{"compound": "C4H20B20Te4", "space_group": "P-1", "method": "r²SCAN+rVV10", "me* [m_0]": 1.80}
{"compound": "intermetallic K4Sn9", "space_group": "P2_1/c", "method": "DFT-r2SCAN", "calculated band gap [eV]": 1.47}